Simulation summary

GaN, Mn_{Ga}–Sc_{Ga} center, charge -1, spin 5/2, about Cs symmetry, nucleus: Mn with 4 N at 2.06 to 2.08 Å, part of the defect and with the most spin by HSE06 (remark: not checked against measurements) → ⁵⁵Mn NQCC (eQV_zz/h) -2.21 MHz, asymmetry parameter η 0.79